DFT results

Formula & Symmetry & Method & Result \\
\hline
IrSb & P63/mmc & DFT-r2SCAN & minimum iridium–antimony bond distance d_min 2.71 angstrom \\
cubic SrGeF6 & Fm-3m, cubic & DFT-r2SCAN & minimum germanium–fluorine bond distance d_min 1.80 angstrom; minimum strontium–fluorine bond distance d_min 2.41 angstrom \\
triclinic C34H30N4O12 & P-1, triclinic & r²SCAN+rVV10 & minimum hydrogen–oxygen bond distance d_min 0.97 angstrom; minimum carbon–hydrogen bond distance d_min 1.08 angstrom; minimum carbon–oxygen bond distance d_min 1.22 angstrom; minimum carbon–nitrogen bond distance d_min 1.34 angstrom; NN C–C separation 1.37 angstrom \\
tetragonal Pt9Pd2Ti & P4/mmm, tetragonal & DFT-r2SCAN & NN Pt–Pt separation 2.73 angstrom; minimum titanium–platinum bond distance d_min 2.73 angstrom; minimum palladium–platinum bond distance d_min 2.77 angstrom \\
orthorhombic Ni7Mg2P4 & Pmn2_1, orthorhombic & DFT-r2SCAN & minimum nickel–phosphorus bond distance d_min 2.12 angstrom; minimum magnesium–phosphorus bond distance d_min 2.72 angstrom; minimum magnesium–nickel bond distance d_min 2.77 angstrom \\
orthorhombic Zn8Sr3 & Immm, orthorhombic & DFT-r2SCAN & NN Zn–Zn separation 2.54 angstrom; minimum strontium–zinc bond distance d_min 3.35 angstrom \\
Pb2TbUS6 & R3 & r²SCAN+rVV10 & minimum uranium–sulfur bond distance d_min 2.61 angstrom; minimum terbium–sulfur bond distance d_min 2.70 angstrom; minimum lead–sulfur bond distance d_min 2.94 angstrom \\
hexagonal PdMg3Y3Si2 & P-62m, hexagonal & DFT-r2SCAN & minimum magnesium–palladium bond distance d_min 2.76 angstrom; minimum magnesium–silicon bond distance d_min 2.81 angstrom; minimum yttrium–palladium bond distance d_min 3.03 angstrom \\
triclinic C6H6KNaO7 & P-1, triclinic & r²SCAN+rVV10 & minimum hydrogen–oxygen bond distance d_min 0.98 angstrom; minimum hydrogen–carbon bond distance d_min 1.09 angstrom; minimum carbon–oxygen bond distance d_min 1.23 angstrom; minimum sodium–oxygen bond distance d_min 2.32 angstrom; minimum potassium–oxygen bond distance d_min 2.63 angstrom \\
cubic Ga3Zr & Pm-3m, cubic & DFT-r2SCAN & minimum zirconium–gallium bond distance d_min 2.89 angstrom \\
NbC & P63/mmc & DFT-r2SCAN & minimum niobium–carbon bond distance d_min 2.22 angstrom \\
Sr4SiP4 & P-43n & r²SCAN+rVV10 & minimum silicon–phosphorus bond distance d_min 2.27 angstrom; minimum strontium–phosphorus bond distance d_min 3.09 angstrom \\
rhombohedral Al4Ir2RhLa & R-3m, rhombohedral & DFT-r2SCAN & minimum rhodium–aluminum bond distance d_min 2.46 angstrom; minimum iridium–aluminum bond distance d_min 2.53 angstrom; minimum lanthanum–aluminum bond distance d_min 3.19 angstrom \\
Cu5Mg4Te3O18 & C2/c & r²SCAN+U & minimum tellurium–oxygen bond distance d_min 1.90 angstrom; minimum copper–oxygen bond distance d_min 1.92 angstrom; minimum magnesium–oxygen bond distance d_min 1.94 angstrom \\
monoclinic Zr6P5 & C2/m, monoclinic & DFT-r2SCAN & minimum zirconium–phosphorus bond distance d_min 2.50 angstrom \\
monoclinic RhCuAsO6 & Cc, monoclinic & r²SCAN+U & minimum arsenic–oxygen bond distance d_min 1.83 angstrom; minimum rhodium–oxygen bond distance d_min 1.91 angstrom; minimum copper–oxygen bond distance d_min 1.99 angstrom \\
monoclinic RuCaF5 & C2/c, monoclinic & DFT-r2SCAN & minimum ruthenium–fluorine bond distance d_min 1.96 angstrom; minimum calcium–fluorine bond distance d_min 2.20 angstrom \\
BaAu3Si2 & C2/m & DFT-r2SCAN & minimum gold–silicon bond distance d_min 2.40 angstrom; minimum barium–gold bond distance d_min 3.37 angstrom \\
CaYPd4Al2 & P-6m2 & DFT-r2SCAN & minimum palladium–aluminum bond distance d_min 2.58 angstrom; minimum yttrium–palladium bond distance d_min 2.95 angstrom; minimum calcium–palladium bond distance d_min 3.05 angstrom \\
tetragonal Ga2LaCa & P4/mmm, tetragonal & DFT-r2SCAN & minimum calcium–gallium bond distance d_min 3.15 angstrom; minimum lanthanum–gallium bond distance d_min 3.28 angstrom \\
K2Hg3Ge2S8 & Aea2 & r²SCAN+rVV10 & minimum germanium–sulfur bond distance d_min 2.17 angstrom; minimum mercury–sulfur bond distance d_min 2.36 angstrom; minimum potassium–sulfur bond distance d_min 3.20 angstrom \\
C40 VGe2 & P6422 & DFT-r2SCAN & NN Ge–Ge separation 2.59 angstrom; minimum vanadium–germanium bond distance d_min 2.59 angstrom \\
orthorhombic SnSrBaSe4 & Ama2, orthorhombic & r²SCAN+rVV10 & minimum tin–selenium bond distance d_min 2.52 angstrom; minimum strontium–selenium bond distance d_min 2.97 angstrom; minimum barium–selenium bond distance d_min 3.19 angstrom \\
monoclinic Cu2NaK2Br6 & C2/m, monoclinic & r²SCAN+rVV10 & minimum copper–bromine bond distance d_min 2.31 angstrom; minimum sodium–bromine bond distance d_min 2.89 angstrom; minimum potassium–bromine bond distance d_min 3.25 angstrom \\